Simulation summary

We ran DFT (PBEsol) on the (11-20) surface of AuInSn (R-3m) (7.0 Å film) and found that its nearest-neighbor distance averaged over all atoms is 2.806 Å, its film thickness t from the outermost nuclear positions is 4.918 Å and its smallest interatomic separation is 2.758 Å.
When an isolated sheet of Bi2SbGaTe6 (Cm, #8) (number of layers: 2) is calculated with rev-vdW-DF2, the nearest-neighbor distance averaged over all atoms is 2.914 Å, the distance between the outermost atomic planes is 18.11 Å and the average layer-to-layer distance is 10.30 Å.
We ran DFT (PBE) on VYSi2(010) (Pmc2_1, #26) (film 10.7 angstroms in thickness) and found that its nearest-neighbor distance averaged over all atoms is 2.534 Å, its film thickness t from the outermost nuclear positions is 9.620 Å and its smallest interatomic separation is 2.380 Å.
When the (001) surface of monoclinic HfO2 (P21/c) (7.8 Å film) is calculated with DFT (PBEsol), the nearest-neighbor distance averaged over all atoms is 1.988 Å, the film thickness t from the outermost nuclear positions is 7.175 Å and the smallest interatomic separation is 1.967 Å.
When the (11-20) surface of AgCuAl2 (R3m) (5.8 Å film) is calculated with DFT (PBE), the nearest-neighbor distance averaged over all atoms is 2.564 Å, the film thickness t from the outermost nuclear positions is 4.325 Å and the smallest interatomic separation is 2.422 Å.
When fluorite-type NiSi2(111) (film 9.3 angstroms in thickness) is calculated with DFT-LDA, the nearest-neighbor distance averaged over all atoms is 2.293 Å, the film thickness t from the outermost nuclear positions is 7.479 Å and the smallest interatomic separation is 2.281 Å.
We ran DFT (PBE) on a thin (111)-oriented layer of Pt (≈9 Å thick, Pt → Ir substitution at the outermost Pt sites) and found that its nearest-neighbor distance averaged over all atoms is 2.727 Å, its distance between the outermost atomic planes is 6.657 Å and its nearest-neighbor distance between a substituted site and the rest of the film is 2.727 Å.
When MnCdTe2(11-20) (P-3m1, #164) (film 6.2 angstroms in thickness) is calculated with DFT (PBEsol), the nearest-neighbor distance averaged over all atoms is 2.716 Å, the film thickness t from the outermost nuclear positions is 4.597 Å and the smallest interatomic separation is 2.677 Å.
When NbTaCTe(100) (Imm2, #44) (film 9.6 angstroms in thickness) is calculated with DFT (PBE), the nearest-neighbor distance averaged over all atoms is 2.319 Å, the film thickness t from the outermost nuclear positions is 9.114 Å and the smallest interatomic separation is 1.986 Å.
When Nb4CN(010) (P2_1/m, #11) (film 6.2 angstroms in thickness) is calculated with DFT (r2SCAN), the nearest-neighbor distance averaged over all atoms is 2.087 Å, the film thickness t from the outermost nuclear positions is 4.611 Å and the smallest interatomic separation is 2.013 Å.
We ran DFT (PBEsol) on the (110) surface of chalcopyrite CuGaSe2 (I-42d) (4.0 Å film) and found that its nearest-neighbor distance averaged over all atoms is 2.349 Å, its film thickness t from the outermost nuclear positions is 2.812 Å and its smallest interatomic separation is 2.321 Å.
We ran DFT (r2SCAN) on RuB2(100) (Pmmn, #59) (film 8.6 angstroms in thickness) and found that its nearest-neighbor distance averaged over all atoms is 1.885 Å, its film thickness t from the outermost nuclear positions is 7.000 Å and its smallest interatomic separation is 1.708 Å.
We ran DFT (PBEsol) on AuPd(11-20) (P-6m2, #187) (film 7.0 angstroms in thickness) and found that its nearest-neighbor distance averaged over all atoms is 2.690 Å, its film thickness t from the outermost nuclear positions is 5.529 Å and its smallest interatomic separation is 2.620 Å.
When a sheet of CrSiTe3 (R-3) (1 layer) is calculated with PBE+D3(BJ), the nearest-neighbor distance averaged over all atoms is 2.522 Å, the distance between the outermost atomic planes is 3.455 Å and the a is 6.721 Å.
We ran DFT (PBE) on a sheet of Ge3H (with Br for the outermost H) and found that its nearest-neighbor distance averaged over all atoms is 2.412 Å, its distance between the outermost atomic planes is 12.14 Å and its nearest-neighbor distance between a substituted site and the rest of the film is 2.339 Å.
We ran DFT (PBE) on the (001) surface of beta-FeB (Pnma) (4.0 Å film) and found that its nearest-neighbor distance averaged over all atoms is 1.872 Å, its film thickness t from the outermost nuclear positions is 2.856 Å and its smallest interatomic separation is 1.674 Å.
We ran DFT (PBEsol) on rocksalt BiSc(001) (Fm-3m, #225) (film 9.0 angstroms in thickness) and found that its nearest-neighbor distance averaged over all atoms is 2.915 Å, its film thickness t from the outermost nuclear positions is 6.203 Å and its smallest interatomic separation is 2.855 Å.
We ran DFT (PBE) on TiSc2SiO7(010) (Cm, #8) (film 8.8 angstroms in thickness) and found that its nearest-neighbor distance averaged over all atoms is 1.784 Å, its film thickness t from the outermost nuclear positions is 7.740 Å and its smallest interatomic separation is 1.631 Å.
We ran DFT (PBEsol) on a (11-20) film of InGaN2 (about 8 Å thick (on the ordered crystal's own axes), with As for the outermost In) and found that its nearest-neighbor distance averaged over all atoms is 1.941 Å, its distance between the outermost atomic planes is 6.908 Å and its nearest-neighbor distance between a substituted site and the rest of the film is 1.877 Å.
We ran PBE+D3(BJ) on an isolated sheet of TaGaTe4 (P2/m, #10) (number of layers: 2) and found that its nearest-neighbor distance averaged over all atoms is 2.775 Å, its distance between the outermost atomic planes is 10.03 Å and its average layer-to-layer distance is 6.573 Å.
We ran DFT (PBEsol) on ordered Mg0.8Zn0.2O(010) (Immm, #71) (film 4.2 angstroms in thickness) and found that its nearest-neighbor distance averaged over all atoms is 2.104 Å, its film thickness t from the outermost nuclear positions is 2.296 Å and its smallest interatomic separation is 2.099 Å.
We ran DFT (PBE) on TiAs(11-20) (P6_3/mmc, #194) (film 9.1 angstroms in thickness) and found that its nearest-neighbor distance averaged over all atoms is 2.499 Å, its film thickness t from the outermost nuclear positions is 7.790 Å and its smallest interatomic separation is 2.440 Å.
We ran DFT (PBE) on NiBaS2(100) (P4/nmm, #129) (film 4.4 angstroms in thickness) and found that its nearest-neighbor distance averaged over all atoms is 2.415 Å, its film thickness t from the outermost nuclear positions is 2.252 Å and its smallest interatomic separation is 2.218 Å.
When Sn4Ge3(001) (C2/m, #12) (film 18.4 angstroms in thickness) is calculated with DFT (PBEsol), the nearest-neighbor distance averaged over all atoms is 2.845 Å, the film thickness t from the outermost nuclear positions is 15.97 Å and the smallest interatomic separation is 2.703 Å.